{"compound": "Ta2O5 in the amorphous state", "system": "one Ne atom, at one cell's lowest site, centred 3.07 Å from the nearest atom of the undisturbed glass, closest contact Ne to O 3.07 Å, at rest", "method": "r2SCAN+rVV10", "remark": "a learned potential made the glass", "maximum guest harmonic frequency in the frozen-host approximation [cm^-1]": 50, "2nd highest harmonic normal-mode frequency of the gas species with the glass network fixed [cm^-1]": 50, "3rd highest harmonic normal-mode frequency of the gas species with the glass network fixed [cm^-1]": 30}
{"compound": "bare, distorted (100) surface of cubic TaN", "system": "N atom (bonded to O, and to Ta of the surface) of intact adsorbed NO, coverage 0.65 per nm²", "method": "RPBE ΔSCF on r2SCAN+rVV10 geometries", "remark": "its lab check passed, but had no case like this; the thin slab distorts; the surface is metastable, as it has a lower form; the slab is probably too thin, so it may be 0.4 eV off; a bond of the surface opens", "EB(N 1s) (EF = 0, calibrated to one experimental line) [eV]": 397.60, "XPS chemical shift of N 1s from the substrate component [eV]": -0.85}
{"compound": "initially clean, siloxane-capped alpha-quartz SiO2(0001) after adsorption of 7.0 × 10¹⁴ HBr molecules/cm²", "system": "removal of one surface atom as SiBr4(g), 1.44 nm² cell", "method": "RPBE//r2SCAN+rVV10", "remark": "not checked against measurements; a rebuilt layer, which a real surface needn't reach; an upper bound", "removal energy at the easiest site found, with any ligands taken from the surface [eV]": 4.55}
{"compound": "wurtzite GaN", "space_group": "P63mc", "system": "interstitial Fe, charge +3, 5 unpaired electrons, no free-carrier scattering, 1e20 defects/cm³", "method": "PBEsol (partly with r2SCAN force constants) + T-matrix and Boltzmann transport", "remark": "the same calculation in r2SCAN missed its lab check on dopants that give free carriers; the defect's scattering is probably a little low; leaves out scattering by the defect's spin or reorientation", "κL (⊥ c, 300 K) [W/mK]": 98.8, "phonon thermal conductivity parallel to the c-axis at room temperature [W/mK]": 87.7}
{"compound": "bare Rh(111)", "system": "band of the antisymmetric C-H stretch of CH3 bonded to N (2 modes per cell) at the reacting site after the step SiMe3(NMe2) → SiMe3* + NMe2*, 1.0 nm² cell", "method": "rev-vdW-DF2", "remark": "not checked against measurements; the product may have lower forms", "per-cell infrared absorption intensity for light polarized normal to the surface [km/mol]": 1.6}
{"compound": "SiF3-OHf(OH)3 in an aqueous medium", "system": "before any attack on the bond shown by the dash", "method": "B3LYP-D4/C-PCM", "Si–O distance to the leaving group [Å]": 1.564}
{"compound": "the aqueous reaction H3PO4 + Al(OH)2(NHAlF2(H2O))(H2O) → P(O)(OH)2(OAlF2(H2O)) + Al(OH)2(NH2)(H2O)", "system": "undissociated molecules at 1 mol/L in pure water, no explicit solvent", "method": "DLPNO-CCSD(T)/CBS//B3LYP-D4 plus ωB97M-V/SMD solvation", "remark": "checked against only a few measurements", "free-energy change ΔG from reactants to products at 25 °C [kJ mol⁻¹]": -67.6}
{"compound": "perovskite CaTiO3 with 1 Sr for Ca and 1 Zr for Ti in 8 formula units", "system": "one quasi-random cell, stress-free, space group P1, pseudocubic axes a ≤ b ≤ c, single domain at 0 K and fixed strain", "method": "PBEsol", "remark": "the same calculation in r2SCAN+rVV10 missed its lab check; the perovskite cell's tilts and polarity may come from its cation order; the cell is polar, so this may be a frozen ferroelectric's response; r2SCAN+rVV10 overestimates undoped CaTiO3's permittivity", "⟨εs⟩": 135, "static εr (E ∥ a)": 164, "static dielectric constant along b": 137, "static dielectric constant along c": 105}
{"compound": "individual Sb adatom at the Pt(111) B-step with triangular microfacets", "method": "transition-state theory on r2SCAN+rVV10 with PBEsol's prefactor", "remark": "this method missed its lab check on barriers; the slab's magnetism may be an artefact", "hopping rate per path for step descent at 25 °C [s⁻¹]": 29, "hopping rate per path for step descent at 100 °C [s⁻¹]": 4400, "hopping rate per path for step descent at 250 °C [s⁻¹]": 1.4e+06, "hopping rate per path for step descent at 400 °C [s⁻¹]": 3.3e+07}
{"compound": "amorphous In-Zn oxide (In:Zn = 5:1)", "system": "In atom (bonded to 6 O at 2.07 to 2.58 Å), defect-free, quenched sample 4", "method": "r2SCAN", "remark": "such values missed their lab check, which had only other elements; a learned potential made the glass", "¹¹⁵In nuclear quadrupole coupling constant (C_Q) [MHz]": 160, "electric field gradient asymmetry parameter": 0.67}
{"compound": "diamond cubic silicon", "space_group": "No. 227", "system": "complex of S at a substitutional site and S at a substitutional site (SSi–SSi), charge +1, spin 1/2, about D3d symmetry, nucleus: Si with 4 Si at 2.35 to 2.37 Å, 3.8 Å from the atom with the most spin, mean of 12 alike", "method": "DD-PBE0 on HSE06 geometries", "remark": "probably depends on the cell's size; sensitive to the k-mesh; the isotropic part lacks core polarization", "²⁹Si a_iso [MHz]": -12.1, "²⁹Si dipolar hyperfine coupling T (A∥ = a_iso + 2T) [MHz]": -0.51}
{"compound": "H/Ge(110) at a coverage of one H on every top-layer Ge atom", "system": "etch step (*Ge)(*GeH)2GeCl + HCl(g) → (*GeH)2GeCl2 + *GeH (HCl breaking the Ge-Ge back bond), 1.36 nm² cell", "method": "HSE06-D3(BJ)//r2SCAN+rVV10 with a ωB97M-V cluster correction", "remark": "r2SCAN+rVV10 missed its lab check on barriers", "Ea (from the adsorbed state) [eV]": 2.16, "transition-state energy relative to the separated reactants [eV]": 1.97, "backward activation energy Ea,b [eV]": 2.04}
{"compound": "the reaction SiCl4* → SiCl3* + Cl* on Si-terminated Mo3Si(110) precovered with 7.4 Br per nm²", "system": "1.35 nm² cell", "method": "r2SCAN+rVV10//rev-vdW-DF2", "remark": "the same calculation in rev-vdW-DF2 missed its lab check on clean surfaces' barriers; the saddle has no imaginary mode on a rigid slab; the layer rearranges into a higher form than its reference, and a lower one may exist; a lower path may have been missed", "ETS − EIS, with the adsorbed reactant as initial state [eV]": 2.73, "saddle-point energy with respect to the gaseous reactant [eV]": 2.36}
{"compound": "rock-salt MgO with 4 Cd for Mg in 16 formula units", "system": "one quasi-random cell, stress-free, space group P1, pseudocubic axes a ≤ b ≤ c", "method": "PBEsol on r2SCAN+rVV10 geometries", "remark": "not checked against measurements", "mean Cd Born charge Z* parallel to a [e]": 2.18, "mean Born charge of cadmium in the b direction [e]": 2.17, "mean cadmium Born dynamical charge along c [e]": 2.26, "mean Mg Born charge Z* parallel to a [e]": 2.08, "mean Born charge of magnesium in the b direction [e]": 2.08, "mean magnesium Born dynamical charge along c [e]": 2.05}
{"compound": "Ir(111) with one fcc-bound O atom per four top-layer Ir atoms (2×2 periodicity)", "system": "C atom (bonded to H, 2 C and Pt; one of 3 alike) of intact adsorbed Pt(MeCp)Me3, coverage 0.98 per nm²", "method": "r2SCAN ΔSCF on r2SCAN+rVV10 geometries", "remark": "not checked against measurements", "core-level C 1s binding-energy shift (relative to C bonded to H, 2 C and Pt in gaseous Pt(MeCp)Me3, a mean over 3 such atoms, after adding the adsorbate-free surface's work function) [eV]": 0.12, "initial-state part of the C 1s shift (relative to C bonded to H, 2 C and Pt in gaseous Pt(MeCp)Me3, a mean over 3 such atoms, after adding the adsorbate-free surface's work function) [eV]": 1.89, "final-state (screening) part of the C 1s shift (relative to C bonded to H, 2 C and Pt in gaseous Pt(MeCp)Me3, a mean over 3 such atoms, after adding the adsorbate-free surface's work function) [eV]": -1.77}
{"compound": "gas-phase abstraction Rh(EtCp)(cod) + OH → Rh(cyclo[C(CH2CH2)CHCHCHCH])(cod) + H2O", "system": "cod: 1,5-cyclooctadiene", "method": "PBE0-D3(BJ)//ωB97X-D3(BJ)", "remark": "the same calculation in ωB97M-V missed its lab check on transition metals' reaction enthalpies", "enthalpy change from reactants to products at 298 K [kJ mol⁻¹]": -69.2}
{"compound": "bare rutile TiO2(110)", "system": "ordered monolayer of the alcohol C8H18O (R-OH → RO* + H*, R = octyl, H* on a surface anion), 5.23 molecules per nm², 2 per cell", "method": "r2SCAN+rVV10 on rev-vdW-DF2 geometries", "remark": "this kind of calculation missed its lab check; sensitive to the slab's thickness; such changes were mostly too negative; protons moved, so the layer isn't quite the equation's product", "surface-dipole contribution to the work function change on coating (vacuum-level step, no band bending) [eV]": -2.15}
{"compound": "monoclinic IGZO", "space_group": "No. 10", "system": "complex of a vacant Ga site and a Hf-for-In substitution (VGa–HfIn), with its cations ordered, on the In site with 6 O neighbours at a mean 2.19 Å, net spin 1 μB at charge +1 and 2 μB at charge 0, in a metastable form at charge +1", "method": "HSE06", "remark": "may be a broken-symmetry spin state; one charge is never the lowest (negative U); the carrier's state changes on the way, so the curve is extrapolated; from an extrapolated curve; such barriers missed their lab check, and real ones can be far lower", "classical electron trapping barrier from configuration-coordinate potential energy curves, defect charge +1 before capture [eV]": 0.59, "ΔEb for e⁻ capture (Marcus), initial charge state +1 [eV]": 0.75}
{"compound": "the reaction CH3N(CH3)CH2CH2NCH2* → CH3N(CH3)CH2CH2N* + CH2* on Co/Si-terminated CoSi2(110)", "method": "harmonic transition-state theory on r2SCAN+rVV10//rev-vdW-DF2", "remark": "the same calculation in rev-vdW-DF2 missed its lab check on barriers", "log10 of the rate constant of the forward reaction in s⁻¹ at 200 °C": 5.6, "log10 of the rate constant of the forward reaction in s⁻¹ at 300 °C": 6.9, "log10 of the rate constant of the forward reaction in s⁻¹ at 400 °C": 7.8, "log₁₀(k_−1/s⁻¹), reverse step, per site with θ = 1 for each reacting adsorbate, T = 300 °C": -2.2, "log10 of the reaction probability per incident gas molecule at 300 °C": 0.0}
{"compound": "ZrO2(-111) (monoclinic, clean surface)", "system": "C atom (in C12H10Co2O6; bonded to 3 C and Co) of reacted dicobalt hexacarbonyl tert-butylacetylene (rearranged), coverage 0.75 per nm²", "method": "HSE06 ΔSCF on r2SCAN+rVV10 geometries", "remark": "not checked against measurements; other products may be lower", "core-level C 1s binding-energy shift (relative to C bonded to 2 C and 2 Co in gaseous CCTBA) [eV]": -0.03}
{"compound": "the reaction H2* → 2 H* on Mo(321) precovered with 2.4 acac per nm²", "system": "1.67 nm² cell, acac: acetylacetonate", "method": "harmonic transition-state theory on optB88-vdW//rev-vdW-DF2", "remark": "the same calculation in rev-vdW-DF2 missed its lab check on clean surfaces' barriers", "log₁₀(k_−1/s⁻¹), reverse step, per site with θ = 1 for each reacting adsorbate, T = 300 °C": 3.7, "log10 of the reactive sticking coefficient at 300 °C, neglecting site blocking by the layer": 0.0}
{"compound": "clean Ru(0001)", "system": "one impact of a neutral 25 eV Kr atom, incident along the normal, on a line that passes 0.77 Å from Ru at the top and 1.30 Å from Ru 2.0 Å below the top, slab at 0 K, depths below the host's highest atom, negative above it", "method": "r2SCAN molecular dynamics", "remark": "one trajectory, not a mean", "projectile dNN (t = 1.3 fs) [Å]": 4.27, "projectile dNN (t = 9.8 fs) [Å]": 3.64, "projectile dNN (t = 18.4 fs) [Å]": 3.00, "projectile dNN (t = 27 fs) [Å]": 2.38, "projectile dNN (t = 36.1 fs) [Å]": 1.82, "projectile dNN (t = 40.6 fs) [Å]": 1.70}
{"compound": "SrO-terminated tetragonal SrTiO3 (001), originally clean, after adsorbing 9.9 HBr per square nanometre", "system": "reaction HBr(g) → HBr(surface, split or whole), 1.21 nm² cell", "method": "HSE06//r2SCAN+rVV10", "remark": "not checked against measurements; a lower structure may exist; a rebuilt layer, which a real surface needn't reach", "mean energy change of the reaction on going from zero to this coverage [eV]": -1.70, "mean differential reaction energy over the coverage step from 7.4 per nm² to this coverage [eV]": -1.15}
{"compound": "gaseous NbMe5", "system": "name: pentamethylniobium", "method": "CCSD(T)//ωB97X-D3(BJ)", "remark": "not checked against measurements", "vertical ionization energy [eV]": 9.03, "adiabatic ionization energy (AIE) [eV]": 7.96, "vertical electron affinity [eV]": 0.60, "electron affinity (adiabatic) [eV]": 0.96, "vertical detachment energy of the anion [eV]": 1.17}
{"compound": "the reaction SiH3N(CH3)2* → SiH2N(CH3)2* + H* on Si-terminated IrSi(011) (axes b < a < c) precovered with 7.6 Cl per nm²", "system": "1.57 nm² cell", "method": "harmonic transition-state theory on RPBE//rev-vdW-DF2", "remark": "the layer rearranges into a higher form than its reference, and a lower one may exist; any barrier to entering the layer is left out; may be too fast, as any rise to the separated fragments isn't counted", "log10 of the reactive sticking coefficient at 300 °C, neglecting site blocking by the layer": -26.6}
{"compound": "the gas-phase ligand exchange ZrHF3 + AlH3 → ZrH2F2 + AlH2F", "method": "ωB97X-D3(BJ)", "newly formed Zr–H bond distance in product 1 [Å]": 1.85, "Mayer's bond order for the new zirconium-hydrogen bond in the first-listed product": 0.96, "Hirshfeld charge of Zr in the first product [e]": 0.87, "length of the newly formed Al–F bond in the second product [Å]": 1.66, "second-product Mayer bond order for the newly created Al–F bond": 1.08, "net charge on Al in the second product from Hirshfeld population analysis [e]": 0.61}
{"compound": "substitutional Ni on Al sites at the (112)[1-10] symmetric tilt grain boundary of θ-phase CuAl2", "system": "one solute atom per 0.83 nm²", "method": "PBEsol", "remark": "not checked against measurements; the fracture surfaces are metastable", "Rice-Wang ΔW_sep per solute, most favorable free-surface site on either side of the fracture (< 0 embrittling) [eV]": -0.25}
{"compound": "β-Si3N4(0001) with NH2 and NH coverages of 6.0 and 6.0 nm⁻²", "system": "band of the symmetric Si-N stretch of NH bonded to two Si (mixed with the motion of the slab's own bonds; one mode per cell) at the reacting site after the step N-H* + SiCl4 → N-SiCl3* + HCl, 1.5 nm² cell", "method": "PBEsol", "remark": "such values missed their lab check in r2SCAN+rVV10; the product may have lower forms; less sure, as it couples to atoms that were held", "harmonic wavenumber [cm^-1]": 782}
{"compound": "aqueous cleavage of the Si-O bond of Si(OH)2-O in the ring Si(OH)2O(SiH2O)4 (a cluster model of SiO2) by HF with H3PO4", "system": "3 further explicit waters, etchant at 1 mol/L, its parts already together, associative path", "method": "ωB97M-V/SMD//B3LYP-D4", "remark": "this method missed its lab check; the change with temperature is unreliable", "ΔG‡ at 80 °C (maximum rise in G from the reactants or any prior minimum) [kJ mol⁻¹]": 56.4, "log10 k (Eyring, per bond, k in s⁻¹, 80 °C, 1 M preassociated etchant)": 4.5, "ΔG‡ at 160 °C (maximum rise in G from the reactants or any prior minimum) [kJ mol⁻¹]": 74.0, "log10 k (Eyring, per bond, k in s⁻¹, 160 °C, 1 M preassociated etchant)": 4.0}
{"compound": "freestanding ZrO2 membrane with (101) faces and 6 cation layers, derived from the tetragonal P42/nmc polymorph", "system": "indexed on a 3.6 × 3.6 × 5.2 Å cell, bare, doped with 1 Ta for Zr and 1 N for O per 45 Å² cell, dopants in the outermost cation layer", "method": "r2SCAN on r2SCAN+rVV10 geometries", "remark": "not checked against measurements", "E_sol relative to monoclinic TaON (taken up) and monoclinic ZrO2 (given off) [eV per Ta]": 0.367, "E_vac offset change vs. undoped film (dopant-side face − far face) [eV]": -0.10}
{"compound": "hydroxylated α-Al2O3(0001), with 15.3 bridging OH per nm²", "system": "band of the scissor of CH2 bonded to C and Zn (one mode per cell) at the reacting site after the step O-SiMe3* + ZnEt2 → O-ZnEt* + SiMe3Et (earlier: SiMe3(NMe2) binds at O-H and loses NMe2 as HNMe2), 1.4 nm² cell", "method": "r2SCAN+rVV10", "remark": "such values missed their lab check in r2SCAN+rVV10; the product may have lower forms", "harmonic wavenumber [cm^-1]": 1447}
{"compound": "ferroelectric orthorhombic hafnia", "system": "complex of a H interstitial and a Mg-for-Hf substitution (H_{i}–Mg_{Hf}), charge 0, spin 1/2, about C1 symmetry, nucleus: O with 1 Mg at 2.10 Å and 2 Hf at 2.24 to 2.27 Å, with the most spin", "method": "PBEsol on HSE06 geometries", "remark": "this charge is never the stable one; the electron may be partly the host's own", "isotropic hyperfine parameter a for ¹⁷O [MHz]": -23.9, "A_dip(¹⁷O) (A∥ = A_iso + 2A_dip) [MHz]": -90.9, "¹⁷O nuclear quadrupole coupling e²Qq/h [MHz]": -9.61, "N↑ − N↓ in the atom's Voronoi cell [electrons]": 0.616}